DFT results

## rhombohedral perovskite LaAlO3
an optimally tuned hybrid (PBE-based) results
optimally tuned α_SR: 28.1 %
spread of the Wannier function used for tuning: 1.42 Å²

## CdGaAlSiAs4 (I-4)
an optimally tuned hybrid (PBE-based) results
optimally tuned α_SR: 26.9 %
spread of the Wannier function used for tuning: 3.16 Å²

## rutile HfO2
an optimally tuned hybrid (PBE-based) results
optimally tuned α_SR: 27.9 %
spread of the Wannier function used for tuning: 1.15 Å²

## Y3InN4 (I4/mmm)
an optimally tuned hybrid (PBE-based) results
optimally tuned α_SR: 14.7 %
spread of the Wannier function used for tuning: 1.91 Å²

## LiCu3Re6Te3S8 (R-3c)
an optimally tuned hybrid (PBE-based) results
optimally tuned α_SR: 27.8 %
spread of the Wannier function used for tuning: 3.43 Å²

## Tl2ReTcS4 (P1)
an optimally tuned hybrid (PBE-based) results
optimally tuned α_SR: 19.7 %
spread of the Wannier function used for tuning: 3.20 Å²

## La5NdAl6O18 (P321)
an optimally tuned hybrid (PBE-based) results
optimally tuned α_SR: 28.5 %
spread of the Wannier function used for tuning: 1.41 Å²

## YScO4H2 (R-3m)
an optimally tuned hybrid (PBE-based) results
optimally tuned α_SR: 28.1 %
spread of the Wannier function used for tuning: 2.76 Å²

## Ba2AgScO4 (P4/mmm)
an optimally tuned hybrid (PBE-based) results
optimally tuned α_SR: 24.1 %
spread of the Wannier function used for tuning: 2.16 Å²

## Ba4Al6O13 (C2)
an optimally tuned hybrid (PBE-based) results
optimally tuned α_SR: 29.4 %
spread of the Wannier function used for tuning: 1.30 Å²

## ZnGa2GeN4 (Pmn21)
an optimally tuned hybrid (PBE-based) results
optimally tuned α_SR: 21.9 %
spread of the Wannier function used for tuning: 1.58 Å²

## IrAlSi (Aea2)
an optimally tuned hybrid (PBE-based) results
optimally tuned α_SR: 11.0 %
spread of the Wannier function used for tuning: 1.73 Å²

## K3TaNb2(BO3)6 (P-1)
an optimally tuned hybrid (PBE-based) results
optimally tuned α_SR: 29.5 %
spread of the Wannier function used for tuning: 1.00 Å²

## AgNbO3 (R-3)
an optimally tuned hybrid (PBE-based) results
optimally tuned α_SR: 41.6 %
spread of the Wannier function used for tuning: 0.75 Å²

## Hg2GeSe4 (I-4)
an optimally tuned hybrid (PBE-based) results
optimally tuned α_SR: 25.4 %
spread of the Wannier function used for tuning: 3.93 Å²

## cuprite Cu2O
an optimally tuned hybrid (PBE-based) results
optimally tuned α_SR: 26.5 %
spread of the Wannier function used for tuning: 0.80 Å²